Relaxed structures from a DFT study of interstitial O near the interface of amorphous ZrO2 on amorphous Al2O3

They can include metastable forms and reference structures, such as a clean host or a free molecule. Learned potentials proposed many of the starting structures, and made any amorphous part.

A periodic cell (Al52O159Zr40), relaxed in r2SCAN:
251
Lattice="11 0 0 0 11 0 0 0 23.5601" pbc="T T T"
O 0.7 4.503 0.137
Al 3.277 7.127 0.072
Zr 0.016 6.553 0.159
Zr 4.618 2.249 0.419
Zr 1.111 9.458 0.378
O 9.604 3.088 0.519
O 3.72 5.402 0.544
O 7.072 7.236 0.525
O 2.309 0.144 0.568
Zr 8.122 1.782 0.822
Zr 4.48 9.974 1.032
O 10.092 8.282 1.052
Zr 8.03 8.902 1.071
O 1.662 7.541 1.266
O 4.373 7.766 1.403
O 8.59 10.928 1.425
O 7.437 4.969 1.595
O 0.849 1.935 1.66
O 6.306 9.808 1.762
Zr 5.35 5.788 1.869
O 4.336 1.07 1.989
O 5 3.667 1.995
O 10.217 5.858 2.114
Zr 0.003 3.799 2.159
O 0.773 9.794 2.395
O 6.956 1.61 2.588
O 3.34 9.866 2.704
Zr 2.092 0.594 2.759
O 1.619 4.316 3.07
Zr 10.647 8.039 3.058
O 8.5 8.932 3.12
Zr 2.969 7.925 3.238
Zr 8.288 5.335 3.398
O 3.938 6.141 3.365
O 6.648 6.697 3.374
Zr 7.423 10.777 3.452
Zr 5.185 2.39 3.585
O 9.494 3.595 3.573
O 1.256 7.042 3.913
O 3.302 1.602 4.112
O 9.078 0.732 4.192
O 6.943 3.919 4.218
O 9.393 6.951 4.397
O 0.988 0.751 4.46
O 6.056 9.561 4.455
Zr 2.654 5.008 4.607
O 4.403 3.92 4.69
Zr 7.462 7.944 4.875
Zr 8.36 2.501 5.024
O 10.912 8.962 4.962
O 6.492 1.435 5.144
O 3.432 8.396 5.143
Zr 10.416 10.838 5.51
O 1.811 3.413 5.649
O 8.472 9.671 5.644
O 7.523 5.977 5.705
Zr 2.352 1.427 5.971
Zr 5.819 4.764 5.981
Zr 10.897 7.156 6.075
Zr 4.776 9.454 6.137
O 1.6 5.93 6.181
O 4.163 0.426 6.28
O 10.047 1.966 6.273
O 10.194 5.18 6.296
O 4.162 5.925 6.445
O 7.716 3.456 6.717
O 6.506 8.313 6.663
O 1.317 10.874 6.766
O 4.859 3.264 7.181
Zr 0.745 4.144 7.228
Zr 5.779 1.432 7.412
O 1.11 8.105 7.449
Zr 8.493 5.258 7.539
O 7.804 0.81 7.633
O 9.376 7.345 7.645
Zr 7.827 9.692 7.583
O 9.939 10.463 7.569
Zr 2.886 6.915 7.691
O 1.581 2.342 7.918
O 5.839 10.375 7.915
O 6.428 5.302 7.974
O 3.772 8.759 7.961
Zr 9.564 1.63 8.249
O 10.009 3.751 8.43
Zr 0.749 9.887 8.429
O 1.543 5.476 8.569
O 3.988 1.024 8.875
Zr 5.099 4.224 9.025
O 6.188 2.426 9.208
O 4.113 6.075 9.413
O 0.019 0.76 9.516
O 8.423 9.313 9.511
Zr 4.347 10.074 9.52
O 8.606 5.614 9.57
Zr 2.272 1.81 9.785
O 3.211 3.67 9.792
O 2.206 10.43 9.824
Zr 9.48 7.469 9.94
O 0.089 8.726 10.029
O 8.932 2.185 10.12
O 5.829 8.508 10.14
O 2.345 7.443 10.288
Zr 2.136 5.373 10.523
Zr 9.593 4.069 10.622
O 0.813 3.765 10.657
O 5.87 10.975 10.656
Zr 5.658 1.906 11.115
O 5.607 4.053 11.06
O 10.624 6.11 11.146
Zr 4.509 7.304 11.063
Zr 7.304 9.631 11.205
O 3.739 9.174 11.438
Zr 10.191 0.879 11.458
O 3.738 1.603 11.459
Zr 1.62 9.073 11.489
O 8.457 7.865 11.628
O 1.313 1.473 11.753
O 8.225 0.357 11.945
O 8.228 4.431 12.127
O 3.374 5.865 12.19
O 6.177 6.574 12.218
O 10.18 2.742 12.276
Al 6.517 4.841 12.282
O 10.978 10.162 12.263
Al 0.883 3.207 12.374
O 1.559 7.392 12.847
Al 2.753 1.248 12.921
Al 10.604 6.23 12.931
O 6.477 2.107 12.955
Al 7.526 7.361 13.145
O 0.642 4.806 13.231
O 6.956 9.12 13.189
O 2.132 10.455 13.391
Al 8.119 1.34 13.531
O 2.238 2.943 13.534
O 0.326 7.703 13.617
O 8.96 6.255 13.713
O 4.249 0.656 13.844
Al 2.962 6.52 13.836
O 9.819 0.744 13.867
O 6.588 4.591 14.044
Al 0.321 10.668 14.052
Al 8.356 4.532 14.179
O 3.664 8.186 14.153
Al 5.63 1.537 14.425
Al 3.602 10.012 14.434
O 8.645 2.816 14.478
O 7.039 0.478 14.742
O 4.458 5.88 14.715
Al 1.524 4.09 14.846
O 6.783 7.338 14.939
Al 6.872 9.713 14.866
O 0.878 1.207 15.045
Al 10.232 2.117 15.096
O 2.022 5.81 15.232
Al 4.965 7.569 15.246
Al 5.426 4.597 15.349
O 10.803 9.709 15.446
O 10.83 3.828 15.499
O 5.212 9.524 15.496
O 5.228 2.809 15.598
O 8.236 9.185 15.853
O 8.407 5.181 15.995
O 3.059 10.775 15.957
Al 8.198 7.321 16.111
Al 2.188 1.319 16.223
O 2.386 3.178 16.169
O 9.966 7.069 16.381
O 9.662 1.231 16.525
Al 10.226 5.175 16.613
Al 9.345 10.425 16.56
Al 0.052 8.447 16.663
O 4.332 7.377 16.888
Al 2.254 6.236 16.982
O 5.852 4.88 17.094
Al 4.352 10.293 17.185
O 1.622 7.907 17.322
Al 5.501 2.4 17.368
O 5.282 0.732 17.482
Al 7.638 4.649 17.539
O 0.71 5.49 17.525
O 7.245 2.84 17.571
O 7.352 7.156 17.697
Al 8.526 1.661 17.77
O 10.334 9.657 17.838
O 8.033 10.983 17.825
O 2.462 1.529 17.934
Al 2.514 3.372 17.962
Al 5.615 7.632 18.043
O 9.572 4.364 18.123
O 3.18 5.168 18.071
O 5.543 9.352 18.236
O 2.971 10.058 18.392
O 4.381 3.155 18.605
Al 4.882 4.975 18.651
Al 2.131 8.639 18.864
Al 6.905 10.233 18.911
O 1.142 3.533 19.135
Al 0.135 5.042 19.213
O 9.135 2.055 19.349
O 7.608 5.111 19.276
Al 2.663 0.49 19.445
O 5.3 6.574 19.384
Al 10.68 10.353 19.43
Al 8.009 6.947 19.473
O 0.835 0.618 19.739
O 9.739 6.836 19.659
O 7.664 8.832 19.715
Al 8.803 3.833 19.797
O 0.69 8.973 19.849
O 1.126 6.23 20.152
O 3.05 7.906 20.153
O 6.689 0.417 20.287
Al 0.964 2.291 20.386
O 2.718 1.984 20.477
O 5.327 4.421 20.461
Al 3.949 3.197 20.579
Al 0.01 7.539 20.599
O 9.436 10.77 20.583
Al 8.251 1.27 20.73
O 10.245 4.243 20.749
O 3.732 10.624 20.758
Al 2.687 6.301 20.998
O 7.82 3.035 21.071
Al 5.7 6.071 21.19
O 7.256 6.942 21.195
O 2.962 4.517 21.339
Al 5.255 0.278 21.445
Al 7.228 8.682 21.418
Al 3.945 8.871 21.379
O 5.041 2.212 21.596
O 5.643 9.354 21.709
Al 6.352 3.455 21.847
O 4.304 6.945 21.944
O 0.412 2.396 22.095
O 0.041 8.06 22.302
Al 9.503 10.611 22.333
O 8.441 0.996 22.5
Al 10.318 3.844 22.553
O 6.346 5.06 22.612
O 1.929 6.345 22.649
O 8.378 9.278 22.61
O 9.386 5.495 22.948
O 3.087 8.919 23.034
Al 2.464 4.541 23.109
O 0.038 10.948 23.082
O 5.09 0.349 23.225
O 2.734 2.769 23.431
Al 1.246 1.523 23.485
O 6.565 2.693 23.505
Al 7.72 5.697 23.522

A periodic cell (Al52O159Zr40, charge -1, net moment 1 μB), relaxed in r2SCAN:
251
Lattice="11 0 0 0 11 0 0 0 23.5601" pbc="T T T"
Al 3.271 7.109 0.083
O 0.7 4.494 0.162
Zr 0.01 6.541 0.169
Zr 4.637 2.222 0.43
Zr 1.112 9.451 0.378
O 9.603 3.079 0.538
O 7.07 7.253 0.457
O 2.315 0.136 0.55
O 3.712 5.397 0.566
Zr 8.133 1.763 0.821
Zr 4.491 9.942 1.027
O 10.096 8.275 1.057
Zr 8.034 8.888 1.083
O 1.641 7.531 1.302
O 4.376 7.745 1.406
O 8.586 10.908 1.412
O 7.425 5.005 1.592
O 0.86 1.936 1.67
O 6.306 9.778 1.779
Zr 5.349 5.77 1.882
O 4.333 1.05 1.993
O 4.996 3.653 1.984
O 10.222 5.858 2.124
Zr 0.014 3.8 2.187
O 0.77 9.809 2.387
O 6.942 1.602 2.566
O 3.326 9.846 2.665
Zr 2.097 0.586 2.755
O 1.605 4.325 3.118
Zr 10.673 8.043 3.059
O 8.521 8.944 3.12
O 6.65 6.749 3.339
Zr 2.992 7.92 3.255
Zr 8.296 5.364 3.405
O 3.96 6.14 3.401
Zr 7.42 10.787 3.448
Zr 5.181 2.386 3.591
O 9.482 3.619 3.581
O 1.281 7.024 3.987
O 3.317 1.56 4.124
O 9.075 0.761 4.152
O 6.91 3.929 4.175
O 0.967 0.808 4.416
O 9.436 6.98 4.389
O 6.066 9.605 4.469
O 4.346 3.898 4.678
Zr 2.636 5.044 4.673
Zr 7.483 7.98 4.856
O 10.945 8.989 4.94
Zr 8.347 2.515 5.012
O 6.483 1.458 5.129
O 3.454 8.506 5.098
Zr 10.411 10.867 5.475
O 7.587 5.97 5.566
O 8.496 9.699 5.616
O 1.811 3.451 5.707
Zr 5.776 4.853 5.88
Zr 2.335 1.465 5.956
Zr 10.969 7.17 6.058
O 10.049 1.961 6.235
Zr 4.774 9.5 6.18
O 10.272 5.21 6.309
O 1.636 5.945 6.298
O 4.148 0.492 6.366
O 4.137 5.985 6.397
O 6.526 8.341 6.645
O 7.792 3.491 6.698
O 1.294 10.908 6.693
O 4.998 3.382 7.166
Zr 0.812 4.185 7.358
Zr 8.515 5.307 7.44
O 1.147 8.127 7.444
Zr 5.795 1.503 7.452
O 7.801 0.859 7.563
O 9.38 7.342 7.632
Zr 7.821 9.75 7.558
O 9.938 10.512 7.561
O 6.447 5.503 7.728
Zr 2.894 6.906 7.844
O 5.859 10.412 7.945
O 1.631 2.349 7.965
O 3.805 8.799 7.968
Zr 9.568 1.663 8.207
O 10.013 3.774 8.446
Zr 0.767 9.923 8.375
O 1.713 5.381 8.711
O 4.138 1.084 8.986
Zr 5.368 4.43 8.985
O 6.34 2.56 9.193
O 4.293 6.115 9.435
O 0.033 0.848 9.513
O 8.227 5.625 9.489
O 8.325 9.32 9.475
O 3.777 3.15 9.604
Zr 4.364 10.059 9.601
O 2.197 10.5 9.77
Zr 2.204 1.798 9.888
Zr 9.4 7.464 9.869
O 10.964 8.802 9.858
O 2.37 7.54 10.044
O 8.841 2.144 10.062
O 5.752 8.575 10.25
O 10.529 5.758 10.423
Zr 9.234 4.119 10.535
O 5.859 0.056 10.722
O 1.68 3.72 10.755
Zr 1.531 5.819 10.837
Zr 5.39 2.024 10.945
O 5.542 4.176 11.095
Zr 4.422 7.279 11.132
Zr 7.284 9.691 11.212
Zr 10.147 0.998 11.42
Zr 1.486 9.126 11.426
O 3.579 1.449 11.537
O 3.623 9.164 11.465
O 8.414 7.844 11.574
O 8.219 0.4 11.941
O 1.187 1.47 11.882
O 10.274 3.006 11.953
O 0.551 7.453 11.986
O 8.127 4.57 12.176
O 10.888 10.185 12.206
Al 0.977 3.337 12.331
O 3.029 6.26 12.338
O 6.109 6.641 12.287
Al 6.412 4.904 12.37
O 6.315 2.128 12.844
O 0.674 5.033 12.895
Al 2.632 1.214 13.017
Al 7.548 7.409 13.142
O 7.021 9.167 13.208
Al 10.865 6.55 13.337
O 2.045 10.434 13.402
Al 8.019 1.419 13.451
O 2.178 2.949 13.619
O 9.863 0.914 13.711
O 9.089 6.385 13.736
O 4.104 0.68 13.983
Al 0.265 10.724 13.972
O 6.594 4.644 14.1
Al 8.373 4.626 14.131
Al 2.762 6.582 14.108
O 3.548 8.215 14.243
O 8.662 2.893 14.32
Al 5.537 1.584 14.364
O 0.967 7.307 14.509
Al 3.517 9.997 14.473
O 4.469 5.953 14.648
O 6.988 0.558 14.681
O 6.822 7.339 14.933
Al 6.881 9.792 14.874
Al 10.192 2.141 15.042
O 0.839 1.16 15.116
Al 1.661 3.824 15.083
Al 4.981 7.607 15.214
O 10.739 9.65 15.28
O 10.883 3.823 15.426
Al 5.388 4.663 15.355
O 2.25 5.429 15.445
O 5.182 2.875 15.542
O 5.219 9.523 15.46
O 8.239 9.22 15.857
O 8.431 5.117 15.968
Al 0.346 8.126 15.984
O 2.931 10.569 16.04
Al 8.213 7.384 16.122
O 2.433 2.914 16.344
Al 2.089 1.093 16.381
O 9.514 1.222 16.385
O 9.965 7.037 16.354
Al 10.203 5.139 16.615
Al 9.453 10.372 16.559
O 4.412 7.372 16.876
O 5.836 4.872 17.101
Al 2.23 6.077 17.11
O 1.661 7.79 17.23
Al 4.329 10.202 17.208
O 5.157 0.718 17.298
Al 5.451 2.369 17.286
O 7.197 2.778 17.516
Al 7.629 4.573 17.493
O 0.66 5.407 17.576
Al 8.468 1.583 17.725
O 7.385 7.147 17.703
O 10.578 10.002 17.793
O 8.024 10.908 17.832
Al 5.652 7.612 18.049
O 2.36 1.358 18.086
Al 2.537 3.189 18.115
O 9.534 4.28 18.094
O 3.167 5.083 18.225
O 5.582 9.342 18.26
O 2.997 9.958 18.478
O 4.4 3.073 18.616
Al 4.909 4.928 18.68
Al 2.035 8.57 18.797
Al 6.977 10.139 18.96
O 1.099 3.45 19.189
O 7.571 5.04 19.235
O 9.088 1.996 19.303
Al 0.081 4.974 19.258
O 5.329 6.552 19.395
Al 8.002 6.86 19.474
Al 10.707 10.361 19.453
Al 2.662 0.373 19.57
O 9.725 6.689 19.672
Al 8.767 3.76 19.766
O 7.705 8.742 19.762
O 0.608 8.877 19.805
O 0.886 0.511 20.02
O 2.982 7.858 20.14
O 1.089 6.143 20.194
O 6.686 0.353 20.293
O 2.756 1.963 20.5
Al 0.996 2.232 20.465
O 5.324 4.389 20.47
Al 3.971 3.172 20.628
Al 10.971 7.468 20.596
O 9.416 10.742 20.584
Al 8.241 1.224 20.712
O 10.184 4.17 20.761
O 3.742 10.575 20.833
O 7.783 2.98 21.039
Al 2.66 6.26 20.999
Al 5.686 6.037 21.199
O 7.272 6.856 21.215
O 2.968 4.487 21.375
Al 3.932 8.8 21.364
Al 5.285 0.212 21.473
Al 7.239 8.595 21.464
O 5.056 2.177 21.63
O 5.646 9.28 21.709
Al 6.361 3.42 21.869
O 4.289 6.918 21.932
O 0.428 2.401 22.147
O 0.015 8.019 22.294
Al 9.498 10.594 22.332
O 8.444 0.988 22.493
Al 10.308 3.829 22.573
O 6.318 5.027 22.627
O 8.381 9.261 22.62
O 1.926 6.33 22.667
O 9.382 5.476 22.956
O 3.081 8.885 23.039
Al 2.464 4.524 23.138
O 0.024 10.93 23.103
O 5.15 0.314 23.246
Al 1.258 1.519 23.51
O 6.584 2.685 23.521
O 2.752 2.757 23.457
Al 7.707 5.697 23.503

A periodic cell (Al52O159Zr40, charge -1, net moment 1 μB), relaxed in r2SCAN:
251
Lattice="11 0 0 0 11 0 0 0 23.5601" pbc="T T T"
Al 3.29 7.094 0.077
O 0.725 4.479 0.159
Zr 0.027 6.525 0.157
Zr 4.631 2.196 0.402
Zr 1.105 9.435 0.373
O 2.307 0.125 0.545
O 9.616 3.066 0.53
O 3.719 5.364 0.543
O 7.131 7.25 0.463
Zr 8.139 1.756 0.808
O 10.12 8.253 1.043
Zr 8.077 8.9 1.044
Zr 4.518 9.929 1.052
O 1.66 7.503 1.299
O 4.391 7.696 1.425
O 8.636 10.902 1.364
O 7.425 4.967 1.591
O 0.889 1.932 1.651
O 6.344 9.779 1.758
Zr 5.326 5.721 1.914
O 4.35 1.004 1.975
O 4.999 3.607 1.991
O 10.267 5.831 2.11
Zr 0.062 3.79 2.203
O 0.762 9.793 2.376
O 6.965 1.551 2.552
Zr 2.113 0.549 2.719
O 3.326 9.796 2.68
Zr 10.663 7.998 3.065
O 8.542 8.879 3.096
O 1.563 4.196 3.346
Zr 2.978 7.844 3.263
Zr 8.299 5.297 3.402
O 3.91 6.043 3.403
O 6.638 6.66 3.387
Zr 7.476 10.736 3.49
Zr 5.241 2.336 3.574
O 9.522 3.585 3.563
O 1.257 7.003 4.014
O 9.173 0.72 4.066
O 3.326 1.571 4.075
O 6.963 3.863 4.175
O 1.05 0.715 4.449
O 9.435 6.893 4.386
O 6.078 9.483 4.418
O 4.46 3.851 4.691
Zr 2.734 4.917 4.805
Zr 7.513 7.904 4.852
Zr 8.426 2.452 5.003
O 10.903 8.926 4.952
O 6.608 1.336 5.098
O 3.486 8.353 5.114
O 8.43 9.76 5.545
Zr 10.438 10.828 5.46
O 7.611 5.924 5.655
Zr 2.449 1.327 5.911
Zr 5.906 4.723 5.966
O 2.038 3.332 6.054
Zr 0.014 7.109 6.079
Zr 4.84 9.39 6.122
O 4.268 0.365 6.192
O 10.008 1.836 6.239
O 10.368 5.157 6.424
O 1.719 5.883 6.354
O 4.215 5.825 6.514
O 6.582 8.265 6.64
O 7.829 3.463 6.654
O 1.394 10.845 6.787
O 5.05 3.183 7.086
Zr 5.876 1.376 7.424
Zr 8.566 5.257 7.542
O 1.149 8.091 7.459
Zr 7.894 9.682 7.542
O 9.981 10.371 7.47
Zr 0.863 4.17 7.58
O 9.367 7.379 7.613
O 7.879 0.794 7.721
O 6.51 5.239 7.941
Zr 2.924 6.875 7.856
O 3.802 8.739 7.933
O 5.891 10.315 7.9
O 0.974 2.159 8.207
Zr 9.721 1.615 8.294
Zr 0.732 9.847 8.428
O 9.968 3.802 8.486
O 3.969 0.96 8.731
O 1.407 5.682 8.842
Zr 5.07 4.227 8.951
O 3.142 3.564 9.064
O 6.198 2.424 9.217
O 4.286 6.128 9.351
O 8.406 9.323 9.501
Zr 4.318 10.041 9.493
O 10.694 0.369 9.644
O 8.639 5.664 9.59
Zr 2.372 1.86 9.691
O 2.188 10.456 9.808
Zr 9.429 7.528 9.945
O 5.818 8.541 10.144
O 0.138 8.599 10.062
O 9.013 2.226 10.16
O 2.466 7.57 10.2
O 5.791 0.003 10.63
O 0.916 3.899 10.653
Zr 9.591 4.115 10.675
Zr 1.564 5.877 10.944
O 5.505 4.079 11.032
Zr 4.514 7.271 11.012
Zr 5.746 1.932 11.117
Zr 7.256 9.677 11.178
O 10.522 6.153 11.325
O 3.777 1.768 11.392
Zr 10.136 0.911 11.512
Zr 1.634 9.155 11.532
O 3.747 9.2 11.479
O 1.33 1.504 11.637
O 8.4 7.941 11.622
O 8.112 0.46 11.939
O 8.162 4.424 12.117
O 3.271 5.95 12.166
O 6.153 6.581 12.198
O 10.251 2.831 12.305
Al 0.962 3.234 12.306
Al 6.453 4.841 12.265
O 10.941 10.148 12.309
Al 2.775 1.276 12.823
O 1.257 7.432 12.751
O 6.439 2.213 12.995
O 0.827 4.884 13.144
Al 7.488 7.399 13.127
O 6.893 9.159 13.164
Al 10.767 6.394 13.252
O 2.107 10.533 13.353
O 2.235 2.89 13.529
Al 8.057 1.401 13.554
O 8.949 6.343 13.663
O 4.244 0.665 13.771
O 9.775 0.793 13.83
Al 2.847 6.602 13.783
O 6.567 4.664 14.034
Al 8.337 4.601 14.141
Al 0.284 10.712 14.055
O 3.514 8.234 14.171
Al 5.571 1.584 14.419
Al 3.558 10.059 14.404
O 8.614 2.876 14.462
O 4.423 5.941 14.646
O 6.974 0.518 14.73
Al 1.551 4.07 14.817
Al 6.802 9.751 14.835
O 6.707 7.393 14.934
O 0.811 1.195 15.079
Al 10.203 2.173 15.066
O 0.053 6.645 15.086
O 2.105 5.782 15.229
Al 4.877 7.61 15.224
Al 5.393 4.664 15.32
O 10.747 9.608 15.319
O 10.845 3.854 15.412
O 5.142 9.532 15.466
O 5.166 2.874 15.558
O 8.162 9.242 15.827
O 8.417 5.256 15.932
O 3.021 10.81 15.927
Al 2.142 1.333 16.223
O 2.374 3.17 16.154
Al 8.051 7.414 16.18
O 9.592 1.233 16.453
Al 10.278 5.373 16.467
Al 9.329 10.424 16.526
Al 0.019 8.365 16.571
O 9.688 7.22 16.813
O 4.222 7.378 16.874
Al 2.308 6.287 16.987
O 5.857 4.893 17.06
Al 4.302 10.338 17.168
Al 5.488 2.437 17.31
O 1.602 7.935 17.306
O 5.265 0.765 17.361
O 7.238 2.848 17.49
Al 7.691 4.641 17.468
O 0.73 5.544 17.484
Al 8.49 1.652 17.725
O 7.181 7.211 17.717
O 10.42 9.753 17.747
O 8.021 10.97 17.82
O 2.454 1.54 17.929
Al 2.514 3.383 17.944
O 3.196 5.151 18.044
O 9.584 4.413 18.057
Al 5.477 7.656 18.071
O 5.482 9.387 18.233
O 2.934 10.083 18.386
O 4.396 3.146 18.59
Al 4.906 4.956 18.635
Al 2.071 8.669 18.853
Al 6.893 10.217 18.901
O 1.135 3.554 19.093
Al 0.115 5.059 19.138
O 7.586 5.114 19.203
O 9.102 2.073 19.292
O 5.198 6.564 19.392
Al 7.976 6.954 19.427
Al 10.662 10.386 19.377
Al 2.63 0.51 19.45
O 0.811 0.65 19.737
O 9.693 6.813 19.714
O 7.667 8.841 19.701
Al 8.802 3.852 19.751
O 0.627 8.985 19.834
O 1.103 6.231 20.132
O 3 7.936 20.154
O 6.667 0.425 20.256
Al 0.937 2.339 20.37
O 2.698 2.01 20.462
O 5.337 4.405 20.454
O 9.421 10.798 20.539
Al 3.952 3.195 20.569
Al 10.983 7.537 20.598
Al 8.237 1.284 20.689
O 10.256 4.192 20.725
O 3.701 10.633 20.765
O 7.809 3.048 21.029
Al 2.664 6.306 20.982
O 7.213 6.934 21.138
Al 5.672 6.059 21.186
O 2.962 4.52 21.319
Al 5.247 0.264 21.428
Al 7.226 8.665 21.403
Al 3.921 8.873 21.381
O 5.034 2.199 21.592
O 5.633 9.341 21.661
Al 6.354 3.446 21.84
O 4.283 6.938 21.935
O 0.423 2.395 22.098
O 0.068 8.043 22.304
Al 9.504 10.626 22.292
O 8.443 1.012 22.461
Al 10.318 3.822 22.559
O 6.346 5.055 22.603
O 1.931 6.325 22.65
O 8.395 9.278 22.564
O 9.393 5.464 22.943
Al 2.474 4.516 23.091
O 3.101 8.89 23.058
O 0.046 10.93 23.051
O 5.102 0.304 23.212
O 2.756 2.745 23.409
Al 1.254 1.507 23.47
O 6.569 2.676 23.492
Al 7.722 5.68 23.521
